rhombohedral Ba2BiSbO6 (on the lattice of Sr2BiSbO6) was studied in DFT-HSE06, where its theoretical bandgap energy equals 3.09 eV. Within mTASK, ordered MgSe0.5Te0.5 (space group P3m1, #156) (+2.25% shear strain between [0001] and [1-100]) is found to have a theoretical bandgap energy of 4.60 eV.